formula & space group & functional & formation energy per Ca atom by the RPA [eV] \\
\hline
CaNi2Ge2 & I4/mmm & derived from the RPA on formation and cohesion (on PBEsol's orbitals) & -2.52 \\
orthorhombic Ca2CoNiSi6 & No. 38 & derived from the RPA on formation and cohesion (on PBEsol's orbitals) & -1.99 \\